Computed values

DD-PBE0 on HSE06 geometries gives hydrogen in an interstitial position paired with a tin substitutional (H_i–Sn_Si) in Si (charge 0, spin 1/2, about C3v symmetry, nucleus: Si with 4 Si at 2.34 to 2.37 Å and 1 H at 2.49 Å, 5.85 Å from the atom with the most spin, mean of 3 alike) (remark: this charge is never the stable one; sensitive to the k-mesh) an atomic spin population (Voronoi partitioning) of 0.021 electrons.